Simulation summary

Within HSE06 on r2SCAN geometries, interstitial H (charge 0; as H on metal; nearest metals Zn at 1.7 Å, In at 2.6 Å, In at 2.8 Å, In at 3.0 Å and Ga at 3.2 Å) in low-density amorphous InGaZnO₄ (4.75 g/cm³) (remark: not checked against measurements; a learned potential made the glass; the structure isn't a minimum in HSE06; this form is never the stable one in HSE06) is found to have a standard deviation of the whole ESR pattern from In, Ga and H hyperfine splittings of 22.7 mT, a standard deviation of the whole ESR pattern from In, Ga and H hyperfine splittings (without the nucleus that adds most) of 11.7 mT and a participation ratio of the spin (as a share of a cell of about 170 atoms) of 0.028.